Simulation summary

Formula  System  Functional  Remark  Dopant scattering strength for electrons 1.28 eV from the band edge at scattering vector 0.66 Å⁻¹, as rms matrix element times cell volume [eV Å³]
SnO2 (P42/mnm) with Si on 3.12% of the Sn sites (8.6×10²⁰ cm⁻³)  periodic array of neutral dopants, at the undoped r2SCAN lattice, no spin-orbit coupling  TASK on r2SCAN geometries  not checked against measurements  31